Q: What does B3LYP-D4/C-PCM give for the first transition state in the aqueous cleavage of the Si-B bond of SiF3-BH3⁻ (a cluster model of boron-doped silicon) by water (3 further explicit waters, in pure water, associative path; at this point: Si-O forms and 2 H transfers)?
A: The internuclear distance of the scissile Si–B bond to the leaving group is 2.008 Å, the imaginary frequency (absolute value) is 370 cm⁻¹, the interatomic distance r(Si-O) for the developing bond is 1.834 Å and the bond angle between the attacking and departing groups is 96 deg.